Simulation summary

r2SCAN gives V<sub>4</sub>CoNi<sub>3</sub>Cu<sub>4</sub> (#99) an E<sub>f</sub> of -0.09 eV/atom.
r2SCAN predicts that CuInSi2O6 (C2/c) has an E<sub>f</sub> of -2.28 eV/atom.
r2SCAN predicts that ZrNi<sub>4</sub>In (#216) has an E<sub>f</sub> of -0.38 eV/atom.
r2SCAN predicts that Ge<sub>3</sub>B<sub>7</sub>As<sub>3</sub>N<sub>7</sub> (#147) has an E<sub>f</sub> of -0.98 eV/atom.
HSE06 predicts that Rb4Dy3BiO8 (P63/mmc) has an E<sub>f</sub> of -2.36 eV/atom.
r2SCAN gives Ag<sub>10</sub>Si<sub>4</sub>O<sub>13</sub> (#2) an E<sub>f</sub> of -1.41 eV/atom.
r2SCAN predicts that Ti<sub>32</sub>Ga<sub>4</sub>Ge<sub>8</sub>As<sub>4</sub>O (#38) (spin-restricted) has an E<sub>f</sub> of -0.65 eV/atom.
HSE06 predicts that α-NaFeO2-type SrHfN<sub>2</sub> has an E<sub>f</sub> of -1.43 eV/atom.
r2SCAN+rVV10 predicts that Cd<sub>3</sub>SF<sub>4</sub> (#166) has an E<sub>f</sub> of -2.08 eV/atom.
r2SCAN gives Li3PSe4 (Pmn21) an E<sub>f</sub> of -0.90 eV/atom.
r2SCAN+rVV10 predicts that Na4Li3Ba8AgTe8F8 (P-42m) has an E<sub>f</sub> of -2.52 eV/atom.
r2SCAN gives TaNbSnC (#166) an E<sub>f</sub> of -0.42 eV/atom.
r2SCAN gives Sr<sub>3</sub>Sc<sub>2</sub>N<sub>4</sub> (#15) an E<sub>f</sub> of -1.26 eV/atom.
PBE0 predicts that Ba<sub>3</sub>PbBi<sub>4</sub>O<sub>12</sub> (#1) has an E<sub>f</sub> of -1.59 eV/atom.
r2SCAN gives Hf<sub>6</sub>C<sub>2</sub>N<sub>5</sub> (#166) (spin-restricted) an E<sub>f</sub> of -1.60 eV/atom.
r2SCAN predicts that LuPt<sub>5</sub>Si (#123) has an E<sub>f</sub> of -1.02 eV/atom.
r2SCAN gives dimorphite (As<sub>4</sub>S<sub>3</sub>) (#62) an E<sub>f</sub> of -0.14 eV/atom.
r2SCAN gives MgZn<sub>3</sub>O<sub>4</sub> (#215) an E<sub>f</sub> of -1.93 eV/atom.
r2SCAN gives NaPtRhO<sub>4</sub> (#62) an E<sub>f</sub> of -1.07 eV/atom.
r2SCAN+rVV10 gives RbHfON (#160) an E<sub>f</sub> of -2.12 eV/atom.
r2SCAN+rVV10 gives RbErZnSe3 (Cmcm) an E<sub>f</sub> of -1.63 eV/atom.
r2SCAN gives defect stannite HgGa<sub>2</sub>S<sub>4</sub> an E<sub>f</sub> of -0.66 eV/atom.
r2SCAN+rVV10 predicts that Zn2Pt2W3MoS16 (Cmm2) has an E<sub>f</sub> of -0.48 eV/atom.
r2SCAN+rVV10 gives Ta<sub>4</sub>Se<sub>9</sub> (#63) an E<sub>f</sub> of -0.85 eV/atom.
r2SCAN gives BaCo<sub>2</sub>Si<sub>2</sub> (#14) an E<sub>f</sub> of -0.38 eV/atom.
r2SCAN predicts that Pt<sub>8</sub>PTe<sub>7</sub> (#115) has an E<sub>f</sub> of -0.28 eV/atom.
r2SCAN gives ZrGaAl (Cmmm) an E<sub>f</sub> of -0.57 eV/atom.
r2SCAN gives Ca<sub>5</sub>Ga<sub>2</sub> (#15) an E<sub>f</sub> of -0.34 eV/atom.
revTPSS gives La<sub>3</sub>CoSi<sub>5</sub> (#155) an E<sub>f</sub> of -0.80 eV/atom.
r2SCAN+rVV10 predicts that K3SbO (P3m1) has an E<sub>f</sub> of -1.03 eV/atom.
HSE06+D3 gives Rb<sub>8</sub>PbSn<sub>3</sub>Te<sub>12</sub> (#5) an E<sub>f</sub> of -0.80 eV/atom.
r2SCAN predicts that Hf<sub>7</sub>Ta<sub>2</sub>C<sub>4</sub>N<sub>5</sub> (#225) has an E<sub>f</sub> of -1.47 eV/atom.